Calculated properties

formula & symmetry & case & functional & remark & result \\
\hline
hydroxylated (101) face of α-cristobalite SiO$_{2}$ with 4.9 OH nm⁻² present as single silanols & - & band of the bend of OH bonded to Si (mixed with the Si-O stretch of OH bonded to Si; motion of the slab's own bonds; the higher in wavenumber of 2 such; 2 modes per cell) at the reacting site after the step O-SiMe3* + MoO2Cl2 → O-MoO2Cl* + SiMe3Cl (earlier: SiMe3(NMe2) binds at O-H and loses NMe2 as HNMe2), in-plane cell area of 1.6 nm² & r2SCAN+rVV10 & not checked against measurements; the product may have lower forms & absolute IR intensity A per cell (E-field perpendicular to the surface) 13 km/mol \\
ZnO (zinc oxide) & - & $\mathrm{Li_{Zn}}$–$\mathrm{S_{O}}$, most favourable atomic arrangement for each defect charge & DD-r2SCAN & its two charges lie on unlike sites or axes; not checked against measurements & (+/-) level relative to the valence band maximum 1.29 eV; pressure coefficient of the (+1/-1) transition level relative to the valence band maximum -10 meV/GPa; rate of change with pressure of E$_{C}$ − E$_{T}$ for the (+1/-1) level 25 meV/GPa \\
the gas-phase reaction CoCp(CO)2 + Si(OH)(OSiH3)3 → Co(OH)(CO)2 + Si(OSiH3)3(cyclo[CHCHCHCHCH]) & - & second reactant: a molecular model of a lone silanol; surface modeled: silica & PBE0-D3(BJ)//ωB97X-D3(BJ) & not checked against measurements; the saddle lies below the separated products; another of the model's groups binds in the highest saddle, which may lie too low & activation enthalpy at 298 K relative to the separated reactants on the triplet surface 146.9 kJ mol⁻¹ \\
anatase TiO$_{2}$(001) fluorinated with 4.7 terminal F nm⁻² & - & etch step HCl(g) → Cl (on 1 Ti) + H (on 1 O), with the surface's Ti-F formed (HCl splitting its H-Cl bond, starting over Ti and O), surface area of 1.28 nm² per cell & ωB97M-V//r2SCAN+rVV10 & not checked against measurements & barrier height measured from the adsorbed state 0.25 eV; transition-state energy relative to the separated reactants 0.03 eV; barrier height for the reverse reaction 0.65 eV; overall activation barrier (maximum energy increase from any state to a subsequent one) 0.25 eV \\
rhombohedral lanthanum aluminate & - & $\mathrm{B_{O}}$ center, Δμ$_{i}$ = 0 for all elements, relative to the elemental phases & rev-vdW-DF2 with HSE06 band edges & an unsure finite-size correction; not checked against measurements & midgap formation energy 7.49 eV; energetically most favorable charge state, Fermi level halfway between VBM and CBM 5 e \\
amorphous SiOₓ with x = 1.5 (modelled as Si44O66) & - & one Ar atom, at one cell's lowest site, centred 3.08 Å from the nearest atom of the undisturbed glass, closest contact Ar to O 3.14 Å & r2SCAN on r2SCAN+rVV10 geometries & not checked against measurements; the glass is a bond-switching model & solution energy (relative to the free gas, negative if bound) -0.04 eV \\
gas-phase dissociative ionization e⁻ + MgCpPh → MgPh⁺ + Cp + 2 e⁻ & - & - & r2SCAN-D4//ωB97X-D3(BJ) & not checked against measurements & thermodynamic threshold energy at 0 K 10.13 eV \\
gaseous Al(CH2SiMe3)Cl2 & - & name: dichloro(trimethylsilylmethyl)aluminium & CCSD(T)//ωB97X-D3(BJ) & - & IE_v 10.09 eV \\
AlSb (aluminum antimonide) & - & $\mathrm{Mg_{i}}$ center, charge state +2 & r2SCAN + T-matrix & not checked against measurements; the defect's scattering is probably a little low; a charged defect's resonance can depend on the cell's size & lowest resonant phonon-scattering frequency, sharp or broad, from the scattering phase shifts 3.1 THz \\
GaN (gallium nitride) & - & $\mathrm{Cd_{Ga}}$–$\mathrm{F_{N}}$, charge 0, spin 1/2, about C1 symmetry, nucleus: N with 3 Ga at 1.89 to 1.91 Å and 1 Cd at 2.16 Å, 3.82 Å from the atom with the most spin & r2SCAN on HSE06 geometries & this charge is never the stable one & ¹⁴N NQCC -0.83 MHz; N↑ − N↓ in the atom's Voronoi cell 0.036 electrons \\
GaF3(01-12) at its fivefold site & - & reaction Ga* + 3 F* + 3 Hdmae(g) → Ga vacancy + Ga(dmae)3(g) + 3 HF(g) (dmae = 2-dimethylaminoethoxide) at a top Ga atom (originally bonded to 5 F), 2.01 nm² cell & HSE06-D3(BJ)//r2SCAN+rVV10 & r2SCAN+rVV10 missed its lab check on which materials etch & overall reaction energy per removed atom 3.56 eV \\
the reaction Al(CH3)3F* → Al(CH3)2F* + CH3* on Al/Ru-terminated RuAl(110) & - & - & rev-vdW-DF2 & this method puts whole depositions too far uphill; a bond is so stretched that an adsorbate may be little more than its pieces & reaction energy at infinite separation of the adsorbed species -1.06 eV \\
Ge(111), with one H on each top Ge atom, after adsorbing 1.6 HF per nm² & - & reaction HF(g) → HF(surface, split or whole), 1.25 nm² cell & rev-vdW-DF2//r2SCAN+rVV10 & r2SCAN+rVV10 missed its lab check on metals; a rebuilt layer, which a real surface needn't reach & mean reaction energy between zero coverage and this coverage -0.10 eV; mean reaction energy between 0.8 nm⁻² and this coverage -0.46 eV \\
NH$_{2}$/OH/NH-terminated a-Si$_{2}$N$_{2}$O (1.7, 3.4 and 3.4 groups/nm², respectively) & - & etch step (*NH)2(*O)SiF + HF(g) → (*NH)2SiF2 + *OH (HF breaking the Si-O back bond, with a neighbouring group of the surface as the proton's relay), Si site with initial bond lengths Si–F 1.59 Å, Si–O 1.64 Å, Si–N 1.69 and 1.71 Å, 1.64 Å bond cleaved, 1.18 nm² cell & HSE06-D3(BJ)//r2SCAN+rVV10 & not checked against measurements; its edge-sharing tetrahedra may be unusually reactive; one patch of a glass that a learned potential made; one site of one small amorphous model; the surface is metastable, as it has a lower form & energy change on forming the product from the separated reactants -0.61 eV \\
H$_{2}$O$_{2}$/NH$_{3}$ oxidation of the Si-H bond in the SiGe cluster model SiH(GeH$_{3}$)$_{2}$-H, in water & - & 1 mol dm⁻³ preassociated etchant, 3 further water molecules treated explicitly, oxidation in more than one elementary step & r2SCAN-D4/SMD//B3LYP-D4 & this method missed its lab check; the change with temperature is unreliable & log10 of the Eyring rate constant per bond (s⁻¹) at 80 °C and 1 M preassociated etchant 1.5 \\
perovskite-phase SrHfO$_{3}$ with 2 sodium substituted for strontium and 1 oxygen vacancy for every 8 formula units & - & min-energy config. found, stress = 0, SG Pm & r2SCAN+rVV10 & not checked against measurements & maximum O displacement from the ideal position 0.65 Å \\
the reaction SiH3Br* → SiH3* + Br* on Si-terminated HfSi(210) (axes b < c < a) & - & - & rev-vdW-DF2 & this method missed its lab check; it probably has a faster way to split & energy barrier for the surface reaction from the adsorbed initial state 0.45 eV; TS energy vs. gas-phase reactant -1.32 eV \\
a shorted capacitor of wurtzite Al0.86B0.14N (0001) between Ti-ended TiN(111) electrodes & - & 8 cation planes thick, ordered alloy with zigzag chains of the rarer cation, rock-salt TiN strained to fit the film, single domain & PBEsol on r2SCAN+rVV10 geometries & the same calculation in HSE06 missed its lab check; an interface reacted & electron Schottky barrier height with polarization pointing away from the interface 1.53 eV; electron SBH at the interface on the head side of the polarization vector 1.93 eV; hole Schottky barrier height with polarization pointing away from the interface 2.91 eV; Schottky barrier for holes Φ$_{Bp}$ (P toward the contact) 2.51 eV \\
free-standing (100) slab of tetragonal (P42/nmc) Hf$_{0.5}$Zr$_{0.5}$O$_{2}$ with 8 cation layers & - & indices in the a, b, c = 3.6, 3.6, 5.2 Å setting, Hf/Zr alternating plane by plane, after adsorption of 1 NH$_{3}$ per side per 37 Å² cell & r2SCAN+rVV10 & not checked against measurements; it may have no barrier to the lower form; only metastable & surface excess stress parallel to the cell edge of length 5.18 Å (positive values indicate tension) -1.91 N/m; surface stress ⊥ 5.18 Å cell edge (+ tensile, − compressive) 1.77 N/m; absolute value of the shear surface stress τ$_{xy}$ with x parallel to the 5.18 Å lattice vector 1.01 N/m \\
Ru(0001) (clean) & - & loss peak (mostly the umbrella of CH3 bonded to Ru and Si) in the infrared difference spectrum (after less before, reacting groups only, field normal to the surface, 20 cm-1 line width) of the step Cl* + SiMe3* → SiMe3Cl (earlier: SiMe3Cl dissociates at its bond to Cl), in-plane cell area of 1.0 nm² & r2SCAN+rVV10 & such values missed their lab check in r2SCAN+rVV10; the product may have lower forms & vibrational frequency in the harmonic approximation 1309 cm-1 \\
amorphous In-Ga-Zn oxide (In:Ga:Zn = 1:4:1) & - & Zn atom (bonded to 5 O; 3.97 Å from the defect) at an O vacancy holding one H (charge +1; as H on metal; the missing O was bonded to 3 Ga and 1 Zn; nearest metals Ga at 1.8 Å, Ga at 2.0 Å, Ga at 2.4 Å, Zn at 2.6 Å and Ga at 3.6 Å) & r2SCAN & such values missed their lab check; a learned potential made the glass & ⁶⁷Zn quadrupolar coupling constant C_Q 17.0 MHz; asymmetry η$_{Q}$ of the quadrupole coupling tensor 0.88 \\
splitting of surface-bound Si$_{2}$Cl$_{6}$ into surface-bound SiCl$_{2}$SiCl$_{3}$ and one chlorine adatom on the Si termination of C54-TiSi$_{2}$(111) precovered with C$_{6}$H$_{6}$ at an areal density of 1.7 nm⁻² & - & in-plane cell area 1.82 nm² & RPBE//rev-vdW-DF2 & the clean surface's cell may differ in width; it binds differently on the clean surface & difference in gas-referenced transition-state energy between the covered and clean surfaces (covered − clean) 0.00 eV \\
single Cr adatom at a close-packed step on vicinal Ni(100) & - & - & transition-state theory on r2SCAN+rVV10 with RPBE's prefactor & this method missed its lab check on barriers & interlayer mass-transport rate per path, hopping mechanism, downward, at 25 °C 0.011 s⁻¹; interlayer mass-transport rate per path, hopping mechanism, downward, at 100 °C 8.9 s⁻¹; interlayer mass-transport rate per path, hopping mechanism, downward, at 250 °C 19000 s⁻¹; interlayer mass-transport rate per path, hopping mechanism, downward, at 400 °C 1.4e+06 s⁻¹ \\
monoclinic hafnium oxide & - & $\mathrm{Ti_{Hf}}$–$\mathrm{Zr_{Hf}}$, charge -1, spin 1/2, about C1 symmetry, nucleus: Hf with 7 O at 2.04 to 2.29 Å, 3.22 Å from the atom with the most spin & HSE06 & hardly checked against measurements for such a metal; the isotropic part lacks core polarization & Hf-177 isotropic HFCC 3.76 MHz; dipolar ¹⁷⁷Hf hyperfine coupling constant T (A∥ = a$_{iso}$ + 2T) 0.18 MHz \\
the reaction SiF3* → SiF2* + F* on Si-terminated ZrSi2(021) (axes c < a < b) & - & - & r2SCAN+rVV10//rev-vdW-DF2 & not checked against measurements & reaction energy at infinite separation of the adsorbed species 0.04 eV \\
atomic B on the N-terminated ε-TaN(10-11) surface & - & B areal density 1.2 nm⁻², minimum-energy site & rev-vdW-DF2 & - & B vibrational frequency (lowest of three modes, frozen lattice) 477 cm-1; middle of the three vibrational frequencies of B (host atoms fixed) 618 cm-1; highest of the three vibrational frequencies of B (host atoms fixed) 856 cm-1 \\
hexagonal Pd$_{2}$Si (palladium silicide) & #189 & $\mathrm{Mo_{Si}}$ center, lowest-energy inequivalent site, rich limits bounded by the elemental phases or spontaneous vacancy formation, competing compounds not considered & r2SCAN & not checked against measurements & Mo impurity formation energy in the Pd-rich limit, referenced to bulk Mo 1.42 eV; Mo impurity formation energy in the Si-rich limit, referenced to bulk Mo 3.50 eV \\
B on Si's site with added H near the interface of pseudomorphic Si0.75Ge0.25 on Si(001) & - & within Si$_{0.75}$Ge$_{0.25}$, 0.7 Å from interface no. 1 & r2SCAN & one site in one model; not checked against measurements & binding energy of H relative to an interstitial H 8.3 Å into the Si$_{0.75}$Ge$_{0.25}$, E$_{F}$ at the VBM of Si$_{0.75}$Ge$_{0.25}$ (positive = bound) 0.87 eV; hydrogen binding energy (> 0 if bound) relative to the interstitial 8.3 Å within Si$_{0.75}$Ge$_{0.25}$, E$_{F}$ at mid-gap of Si$_{0.75}$Ge$_{0.25}$ 0.80 eV; ΔE$_{b}$ (positive if bound) with respect to H_i 8.3 Å deep in the Si$_{0.75}$Ge$_{0.25}$, E$_{F}$ = E$_{CBM}$(Si$_{0.75}$Ge$_{0.25}$) 0.23 eV \\
WOCl4 adsorbed on bare Mo(110) & - & coverage 0.89 per nm², intact & rev-vdW-DF2 & partly dissociated, with a bond stretched by over 18%; at best metastable, as a reacted form is lower in r2SCAN+rVV10 & shortest W(adsorbate)-Mo(surface) bond length 2.54 Å \\
an O vacancy near the interface of orthorhombic HfO2(100) on amorphous SiO2 & - & 5.7 Å into the amorphous SiO2 from interface 1, at a site bonded to 2 Si & HSE06 & one site in one model; includes a wider rearrangement of the stack; this method missed its lab check & position of the +2/0 level above the valence-band top of orthorhombic HfO$_{2}$ 2.45 eV; (+2/0) transition level below the conduction band minimum of orthorhombic HfO$_{2}$ 3.58 eV; +2/0 CTL referenced to the VBM of amorphous SiO$_{2}$ 2.92 eV; trap level (+2/0) below E$_{C}$ of a-SiO$_{2}$ 4.55 eV \\
bilayer of GaSe-type GaInS2 (S-Ga-In-S from the bottom) on GaSe-type GaInS2 (S-In-Ga-S from the bottom) in AbbA AccA stacking & - & stacking listed bottom to top, anions in uppercase & rev-vdW-DF2 & not checked against measurements & energy difference from the AbbA BaaB stacking 72.08 meV per unit cell; distance from the top atomic plane of the lower layer to the bottom atomic plane of the upper layer 3.740 Å \\
clean Nb(110) surface after uptake of 9.8 H atoms/nm² & - & reaction H(g) → H(surface), surface area of 0.92 nm² per cell & RPBE//r2SCAN+rVV10 & r2SCAN+rVV10 missed its lab check & mean reaction energy between zero coverage and this coverage -3.10 eV \\